Computed values

- In₂Pd₄SnSbBi₂ [Cm, #8]: LDA D(E) averaged from about 0.4 eV below to about 0.4 eV above E_F 0.399 states/eV per atom